Calculated properties

LDA gives NaBiTeSe (P3m1) (P3m1 order with 50% unlike pairs) (remark: doubtful: it includes the strain energy of another functional's geometry) an enthalpy of formation of -0.37 eV per atom.
rev-vdW-DF2 gives W2MoSi6 (C222) (-0.5% (001) biaxial strain) a theoretical band gap E_g of 0.00 eV.